[r²SCAN+rVV10] P63/mmc Ti2GaC(0001) on Fm-3m MgO(100): shortest distance across = 2.39 Å, interface dipole = 2.86 eV
[r²SCAN+rVV10 with HSE06 band edges] cubic NaF(100) on B1 MgO(100): valence offset (film less substrate) = -2.95 eV, conduction offset (film less substrate) = -0.807 eV
[r²SCAN+rVV10 with HSE06 band edges] tetragonal MnPd(001) deposited on cubic CaS(100) (remark: this method failed a lab check: a barrier's change between two metals on one substrate): electron barrier = 1.14 eV, hole barrier = 2.26 eV
[r²SCAN+rVV10 with HSE06 band edges] orthorhombic Si2N2O(100) on monoclinic Nb2O5(100): valence offset (film less substrate) = 0.675 eV, conduction offset (film less substrate) = 3.22 eV